Calculations on double perovskite Cs2NaInBr6 with HSE06 hybrid DFT yield a calculated largest energy gap near the Fermi level of 3.070 eV and a calculated gap between the highest occupied and lowest unoccupied levels of 3.070 eV.

Calculations on YbRh2 (Fd-3m) with DFT (PBEsol) yield a near-EF spin polarization of -26.05 % and a maximum atom-resolved spin moment of 0.256 μ_B.

Calculations on a neutral Au-on-Pd antisite (site 2 of 3) in Pd5AuAl6 (P2/m) (24-atom cell, from the pure elements) with MACE-MPA-0 (machine-learned potential) yield a formation energy E_f of 1.19 eV.

With TM, we obtain for a neutral Sn vacancy (6-fold site) in Mn3Sn2S2 (R-3m) (28-atom cell) a calculated gap between the highest occupied and lowest unoccupied levels of 0.000 eV.

Calculations on Ac2SH4 (R-3m, No. 166) with r2SCAN0 yield a calculated largest energy gap near the Fermi level of 4.534 eV and a calculated gap between the highest occupied and lowest unoccupied levels of 4.534 eV.

Calculations on a neutral missing titanium atom (next to 8 Rh and 6 Ti) in Ti3MnRh4 (P4/mmm, No. 123) (32-atom cell, chemical potentials of the pure elements) with DFT (PBEsol) (remark: not the ground state) yield a formation energy E_f of 1.80 eV.

With HSE12, we obtain for a RuRh4Al5(110) slab (P4/mmm, No. 123) (6.3 Å slab) a calculated electronic band gap of 0.00 eV.

Calculations on a RbLiCdS2(010) slab (C2/m, No. 12) (4.2 Å slab) with HSE06 hybrid DFT yield a calculated Eg (direct) of 3.352 eV.

Calculations on the (100) surface of Fe5Pt5Pd2 (C2/m) (18.1 Å film) with r2SCAN meta-GGA yield a work function Φ of 4.69 eV.

Calculations on the (110) surface of Zr3Ni2Si4 (C2/m) (10.8 Å film) with DFT-LDA yield an electronic density of states near the Fermi level (within about 0.2 eV) of 0.419 states/eV per atom.

Calculations on MgHgZn6S4Se4 (Fmm2, No. 42) with r2SCAN meta-GGA yield an E_f of -0.90 eV/atom.

Calculations on a thin (0001)-oriented layer of Y4Ru2Ag (slab thickness of about 8 Å, indexed in the ordered cell, Y atoms nearest the surface replaced with Gd) with DFT (PBEsol) yield a work function Φ of 2.58 eV.